DFT results

1. CH4N2S in Pmc21, no. 26: HSE06+D3 longest distance from N to its first shell of neighbours 1.016 Å
2. Na2CN2 in C2/m, no. 12, -1% biaxial strain in the (001) plane: hybrid DFT (HSE06) longest distance from N to its first shell of neighbours 1.231 Å, strain normal to the (001) plane 0.756 %